compound; symmetry; system; functional; result
In2RuFeSc2; Amm2; +2.4% [100] uniaxial strain; HSE06; "longest distance from Ru to its first shell of neighbours 2.842 Å; mean transverse strain -0.697 %"
PtRuO4; Cmmm; +2.4% equibiaxial strain in (001); r2SCAN; "longest distance from Ru to its first shell of neighbours 1.984 Å; strain normal to the (001) plane -1.620 %"
RuAl2; Fddd; -; PBEsol; longest distance from Ru to its first shell of neighbours 2.718 Å
Al2RhRu2Ti; Cmmm; +1.2% [010] uniaxial strain; r2SCAN; "longest distance from Ru to its first shell of neighbours 2.613 Å; mean transverse strain -0.323 %"
RuAsP; Pmn21; +1% equibiaxial strain in (001); r2SCAN; "longest distance from Ru to its first shell of neighbours 2.517 Å; strain normal to the (001) plane -0.341 %"
RuTa5; Cmmm; -; r2SCAN; longest distance from Ru to its first shell of neighbours 2.826 Å
Ti5Ru; Cmmm; +3% uniaxial strain along [100]; r2SCAN; "longest distance from Ru to its first shell of neighbours 2.790 Å; mean transverse strain -0.733 %"
Ru4Sr2Si3Ge; Amm2; -; r2SCAN; longest distance from Ru to its first shell of neighbours 2.443 Å
Ir5Ru; Cmmm; -; r2SCAN; longest distance from Ru to its first shell of neighbours 2.710 Å
Ru2Ni2Sr2Si3Ge; C2; +1.5% equibiaxial strain in (001); r2SCAN; "longest distance from Ru to its first shell of neighbours 2.423 Å; strain normal to the (001) plane -0.632 %"
C6Br4O6Ru2; C2/m; at p = 1 GPa; r²SCAN+D3(BJ); "longest distance from Ru to its first shell of neighbours 1.901 Å; change in volume -6.406 %"
Sr2Ru2NiIrAs4; C222; -2.4% biaxial strain in the (010) plane; r2SCAN; "longest distance from Ru to its first shell of neighbours 2.403 Å; strain normal to the (010) plane 3.121 %"
RuFe2Nb9; C2/m; +1% equibiaxial strain in (001); r2SCAN; "longest distance from Ru to its first shell of neighbours 2.792 Å; strain normal to the (001) plane -1.003 %"